{"compound": "SrGa2B2O7", "space_group": "R32", "method": "HSE06+BSE", "binding energy of the lowest direct exciton [eV]": 1.367, "energy of the lowest bright exciton [eV]": 4.389, "refractive index at 589 nm with excitons": 1.687}
{"compound": "LuScB2O6", "space_group": "R-3", "method": "HSE06+BSE", "remark": "doubtful", "binding energy of the lowest direct exciton [eV]": 0.986, "energy of the lowest bright exciton [eV]": 5.603, "refractive index at 589 nm with excitons": 1.915}